compound, system, theory, remark, result
"TiN(111), with a full layer of O in the places of the next N, and H on one O in three, carrying the product of O-H* + Mo(NMe2)4 → O-Mo(NMe2)3* + HNMe2", "H2 adsorbed, simulation cell cross-section 0.93 nm²", optB88-vdW//r2SCAN+rVV10, not checked against measurements; the precursor's own reaction is doubtful, molecular ΔE_ads (negative for binding) -0.16 eV
"a-Si3N4 (F: 4.3 nm⁻², NH: 4.3 nm⁻²)", "reaction Mo(PhEt)2 → Mo(PhEt)* + PhEt (Mo(PhEt)2 = bis(ethylbenzene)molybdenum), 1.16 nm² surface unit cell, gas-phase pressure of 10 Pa", transition-state theory on optB88-vdW//r2SCAN+rVV10, "r2SCAN+rVV10 missed its lab check on sticking probabilities; a lower path may exist; a structure isn't fully relaxed; an upper limit; crowded by its periodic images; from a constrained structure, not a true saddle; its edge-sharing tetrahedra may be unusually reactive; one patch of a glass that a learned potential made; the slab has a lower form; with estimated vibrations", "log10 of net reaction events per site per second at 150 °C, disregarding competing reactions -14.0; log10 of net reaction events per site per second at 250 °C, disregarding competing reactions -11.8; log10 of net reaction events per site per second at 350 °C, disregarding competing reactions -10.4; log10 of net reaction events per site per second at 450 °C, disregarding competing reactions -9.3"
"native oxide of molybdenum, modeled as amorphous MoO3 with 4.1 OH per nm²", "reaction Ru(EtCp)2 → C14H17Ru* + H* (by C-H scission; Ru(EtCp)2 = bis(ethylcyclopentadienyl)ruthenium) at a full inhibitor layer of bis(dimethylamino)dimethylsilane (bound by SiMe2(NMe2)2 + H* → SiC4H12N* + C2H7N; 2.0 per nm²), less one molecule per cell,, simulation cell cross-section 1.46 nm²", optB88-vdW//r2SCAN+rVV10, "not checked against measurements; from a constrained structure, not a true saddle; one patch of a glass that a learned potential made; the adsorbed precursor is ionized, so this holds only at about one per cell", activation barrier from the adsorbed state 1.43 eV
"native oxide of Co metal (wurtzite CoO(0001) model, 5.7 bridging OH groups per nm²)", "reaction [C5H7O2]* + MoO2Cl2 → Cl* + [C5H7O2]MoO2Cl* at a full inhibitor layer of acetylacetone (enol) (bound by Hacac + OH* → C5H7O2* + H2O; 2.8 per nm²), less one molecule per cell,, simulation cell cross-section 1.40 nm²", r2SCAN+rVV10, not checked against measurements, "E_TS relative to the separated reactants -1.58 eV; final-state energy with products adsorbed, relative to reactants at infinite separation -2.13 eV"
"methylated amorphous SiO2 (a model of SiOCH), with 2.8 Si-CH3 and 1.4 OH per nm²", "reaction O-H* + Ru(acac)2(CO)2 → O-Ru(acac)(CO)2* + Hacac (Ru(acac)2(CO)2 = bis(acetylacetonato)dicarbonylruthenium) at a full inhibitor layer of acetic acid (bound by AcOH + OH* → C2H3O2* + H2O; 0.7 per nm²), 1.45 nm² cell", rev-vdW-DF2//r2SCAN+rVV10, not checked against measurements; one patch of a glass that a learned potential made; the slab may have a lower form, "final-state energy with products adsorbed, relative to reactants at infinite separation 0.65 eV; energy of the separated products relative to the separated reactants 1.47 eV"
"clean c-TaN(100), distorted", "reaction MoCl5 → MoCl4* + Cl*, simulation cell cross-section 1.54 nm²", r2SCAN+rVV10, not checked against measurements; a structure isn't fully relaxed; the ideal slab's distortion is peculiar to this cell, "final-state energy with products adsorbed, relative to reactants at infinite separation -8.53 eV"
amorphous HfO2 with 6.7 OH/nm², "HfCl4 adsorbed on a full inhibitor layer of dichlorodimethylsilane (bound by SiMe2Cl2 + H* → SiC2H6Cl* + HCl; 3.3 per nm²), simulation cell cross-section 1.19 nm²", optB88-vdW//r2SCAN+rVV10, not checked against measurements; one patch of a glass that a learned potential made, molecular ΔE_ads (negative for binding) -0.82 eV
clean Co(0001), "tetrakis(dimethylamido)hafnium adsorbed on a full inhibitor layer of butylphosphonic acid (bound by BuPO3H2 → PC4H10O3* + ½ H2; 5.4 per nm²), simulation cell cross-section 1.47 nm²", r2SCAN+rVV10, -, "shortest Hf–H distance between the molecule and an inhibitor (Hf in the molecule, H in the inhibitor) 3.45 Å; h(Hf) of the precursor above the uppermost heavy atom of the unperturbed layer 4.0 Å; Q_Bader(adsorbate) 0.01 e"
clean Cu(111), "reaction MoO2(acac)2 → MoO2(acac)* + acac* (MoO2(acac)2 = bis(acetylacetonato)dioxomolybdenum), simulation cell cross-section 1.48 nm²", rev-vdW-DF2//r2SCAN+rVV10, r2SCAN+rVV10 missed its lab check on barriers; a higher saddle may lie on the way; crowded by its periodic images; the saddle may be that of another motion, activation barrier from the adsorbed state 1.49 eV; E_TS relative to the separated reactants 0.12 eV
amorphous Al2O3 with 7.2 OH per nm², "GaCl3 adsorbed on a full inhibitor layer of aniline (bound by aniline + OH* → C6H6N* + H2O; 4.5 per nm²), less one molecule per cell,, 1.11 nm² cell, gas at 10 Pa", transition-state theory on r2SCAN+rVV10, not checked against measurements; it binds more strongly between the inhibitors; one patch of a glass that a learned potential made; rates may be too high at low temperature; the slab has a lower form; with estimated vibrations, "log10 of the equilibrium fractional coverage by the intact molecule at 250 °C, ignoring reactions -2.0"
"model Ru native oxide: disordered RuO2 overlayer on Ru(0001), 3.8 OH per nm²", "reaction C3H9OSi* + H2O → C3H10OSi + OH* at a full inhibitor layer of (dimethylamino)trimethylsilane (bound by SiMe3(NMe2) + H* → SiC3H9* + C2H7N; 2.5 per nm²), simulation cell cross-section 1.57 nm²", r2SCAN+rVV10, this method missed its lab check on layers' densities and losses; a structure isn't fully relaxed; its electronic state is in doubt; one patch of a glass that a learned potential made, "final-state energy with products adsorbed, relative to reactants at infinite separation 0.10 eV; desorption energy of the gaseous by-product 0.57 eV"
clean W(110), "reaction Hf(NMe2)4 → C8H23HfN4* + H* (by C-H scission; Hf(NMe2)4 = tetrakis(dimethylamido)hafnium) at a full inhibitor layer of imidazole (bound by imidazole → C3H3N2* + ½ H2; 6.1 per nm²), 1.48 nm² surface unit cell, gas-phase pressure of 10 Pa", transition-state theory on rev-vdW-DF2//r2SCAN+rVV10, "not checked against measurements; from a constrained structure, not a true saddle; the inhibitors move aside, over an unknown barrier; with estimated vibrations", log10(k/s⁻¹) from the adsorbed state at 250 °C -21.4
"hydroxylated wurtzite ZnO(0001), with 5.6 bridging OH per nm²", "reaction [C4H9S]* + HfCl4 → Cl* + [C4H9S]HfCl3* at a full inhibitor layer of butanethiol (bound by BuSH + OH* → C4H9S* + H2O; 5.5 per nm²), 1.44 nm² cell, gas at 10 Pa", transition-state theory on r2SCAN+rVV10, "not checked against measurements; from a constrained structure, not a true saddle; the polar slab has an unscreened field; the top may be a constrained point on the way into the layer; the top of the way in, as none of the reaction's own was located; with estimated vibrations", "Arrhenius E_a of the reaction from the adsorbed state at 250 °C 2.11 eV; log10 of the frequency factor for reaction of the adsorbed molecule in s⁻¹ at 250 °C 11.7; log10(k/s⁻¹) from the adsorbed state at 250 °C -8.6; log10 of the one-way (forward) rate per site in s⁻¹ at 250 °C, with no reverse reaction -18.9"
clean Ru(0001), "reaction Ru(EtCp)2 → C14H17Ru* + H* (by C-H scission; Ru(EtCp)2 = bis(ethylcyclopentadienyl)ruthenium) at a full inhibitor layer of octylphosphonic acid (bound by OctPO3H2 → PC8H18O3* + ½ H2; 5.7 per nm²), less one molecule per cell,, simulation cell cross-section 1.57 nm²", optB88-vdW//r2SCAN+rVV10, "not checked against measurements; from a constrained structure, not a true saddle; the reference layer relaxed to a lower form", "E_TS relative to the separated reactants 2.93 eV; activation barrier from the adsorbed state 3.87 eV; change in transition-state energy on inhibition, inhibited minus uninhibited, most favourable site on each surface 4.61 eV"
Si(100)-(2×1) with one Si–NH2 and one Si–H per dimer and all Si–NH2 sites along the same edge of the row, "reaction N-H* + Ru(dmbd)(CO)3 → N-Ru(CO)3(dmbd·H)* (Ru(dmbd)(CO)3 = tricarbonyl(2,3-dimethylbutadiene)ruthenium), simulation cell cross-section 1.18 nm²", HSE06-D3(BJ)//r2SCAN+rVV10, r2SCAN+rVV10 missed its lab check on barriers; a lower path may exist, activation barrier from the adsorbed state 1.68 eV; E_TS relative to the separated reactants 1.00 eV
"Si0.5Ge0.5(100)-(2×1), with one Cl on each dimer atom", "(tert-butyl)phosphine adsorbed, 1.22 nm² cell, gas at 10 Pa", transition-state theory on HSE06-D3(BJ)//r2SCAN+rVV10, "not checked against measurements; a lower, reacted state exists; one random arrangement of the alloy", "log10 of the equilibrium fractional coverage by the intact molecule at 250 °C, ignoring reactions -9.9"